First-principles data

Formula, Case, Functional, Remark, Energy relative to the polar orthorhombic Pca2_1 film [meV per formula unit]
monoclinic Hf0.5Zr0.5O2 (P21/c), "ε_xx = ε_yy = -2% referred to the polar phase's (101) plane, this phase's own lowest-energy orientation, one SQS realization, Hf16Zr16O64", DFT-r2SCAN, not checked against measurements; the monoclinic phase is strongly distorted, 9.6